DFT results

compound & space group & system & experiment & method & remark & result \\
\hline
Os$_{4}$LaAs$_{12}$ & Im-3, #204 & -1.6% uniaxial strain parallel to [111] & - & PBEsol & - & DOS within ~0.4 eV of E$_{F}$ 0.554 states/eV per atom; E$_{strained}$ − E$_{unstrained}$ 2.855 meV per atom; uniaxial stress σ (positive in tension) -3.145 GPa \\
Ta2V2CrRh & P-1 & - & - & PET-OMat-S (machine-learned potential) & - & E$_{f}$ -0.1 eV per atom \\
CaLaLiIn & P42/mmc & - & - & PET-MAD-S 1.6 (machine-learned potential) & - & atomic volume 29 A^3/atom \\
MnZr$_{3}$Sc$_{3}$Sb$_{2}$ & P-62m, #189 & at 2 GPa & - & vdW-DF2 & - & DOS within ~0.2 eV of E$_{F}$ 1.297 states/eV per atom \\
Ac$_{2}$SiI$_{2}$ & P-3m1, #164 & (0001) biaxial strain, ε = -1% & - & rev-vdW-DF2 & doubtful: the gap is so narrow that the bands may be inverted & harmonic mean of the directional hole effective masses 0.357 m₀ \\
NiLaSb & P6$_{3}$/mmc, #194 & (10-10) biaxial strain, ε = +2.4% & - & r2SCAN & - & DOS within ~0.2 eV of E$_{F}$ 0.484 states/eV per atom; E$_{strained}$ − E$_{unstrained}$ 8.289 meV per atom; average in-plane normal stress (+ tensile, − compressive) 2.312 GPa \\
Ta$_{2}$VScO$_{8}$ & P2, #3 & (001)-plane biaxial strain: +3%, cell clamped out of plane & - & PET-OMat-S (machine-learned potential) & - & E$_{strained}$ − E$_{unstrained}$ 25.42 meV per atom; average in-plane normal stress (+ tensile, − compressive) 10.89 GPa \\
Rh$_{5}$Ta$_{3}$ & Cmmm, #65 & (010) biaxial strain, ε = +2.4% & - & PET-OMat-S (machine-learned potential) & - & E$_{strained}$ − E$_{unstrained}$ 15.35 meV per atom; average in-plane normal stress (+ tensile, − compressive) 6.293 GPa \\
Al$_{4}$In$_{2}$AsPSb$_{4}$ & Cm, #8 & [001]–[010] shear strain: +1.12% & - & vdW-DF2 & doubtful: the k-mesh, or the interpolation on it, may be too coarse & E$_{strained}$ − E$_{unstrained}$ 0.186 meV per atom; shear stress 0.189 GPa \\
InFe$_{4}$Ti & F-43m, #216 & (111) biaxial strain, ε = +1.6% & - & PBEsol & doubtful & lattice parameter a 6.790 Å; D$_{calc}$ 8.196 g/cm3; mean nearest-neighbour distance 2.511 Å; shortest In–neighbor distance in the first coordination shell 2.785 Å; distance from In to its farthest first-shell neighbor 2.952 Å; out-of-plane strain ε$_{⊥}$ for the (111) orientation -1.120 % \\
alpha-PbO2 & Pbcn & at 8 GPa & PbO2 (β, P42/mnm) at ambient pressure: optical gap = 1.7 eV & HSE06 & - & computed energy band gap 0.6 eV \\
Al4C2SSe & I-4 & - & - & PBEsol & - & stiffness matrix element C13 87.16 GPa; stiffness matrix element C33 157.6 GPa; stiffness matrix element C44 89.62 GPa; VRH Poisson's ratio 0.262; isotropic aggregate V$_{P}$ 7.841 km s⁻¹; transverse elastic wave velocity in the polycrystal 4.455 km s⁻¹ \\